ordered Hf0.5Ti0.5O2 (I4_1md), mobile electrons by HSE06 + spin-orbit coupling => highest power factor over relaxation time (300 K) 35 ×10¹⁰ W/(m K² s), highest power factor over relaxation time (600 K) 51 ×10¹⁰ W/(m K² s), highest power factor over relaxation time (900 K) 54 ×10¹⁰ W/(m K² s)
MgNi2Sb2Ti (I-42d), mobile electrons by HSE06 + spin-orbit coupling => highest power factor over relaxation time (300 K) 13 ×10¹⁰ W/(m K² s), highest power factor over relaxation time (600 K) 34 ×10¹⁰ W/(m K² s), highest power factor over relaxation time (900 K) 57 ×10¹⁰ W/(m K² s)